Calculated properties

bare Cu(111) vs. a-SiO2 (4.1 OH/nm²), initial uptake of (cyclopentadienyl)trimethoxohafnium after the inhibitor (dimethylamino)trimethylsilane (100 Pa; a layer with a one-molecule gap in each cell wherever it stays), gas-phase precursor at a pressure of 10 Pa
functional: transition-state theory on r2SCAN+rVV10 (no better than guessing on published processes)
remark: this method missed its lab check on sticking probabilities; first steps on ideal surfaces, not a film's selectivity; one patch of a glass that a learned potential made; the limits are for a further step that takes 1 s or no time; the slab has a lower form; this approach missed its lab check on selectivity; uptake on SiO2 is rough
lower limit of log10 of the uptake rate on Cu(111) over that on SiO2 (150 °C): -0.2
lower limit of log10 of the uptake rate on Cu(111) over that on SiO2 (250 °C): -2.2
upper limit of log10 of the uptake rate on Cu(111) over that on SiO2 (150 °C): 1.4
upper limit of log10 of the uptake rate on Cu(111) over that on SiO2 (250 °C): 1.6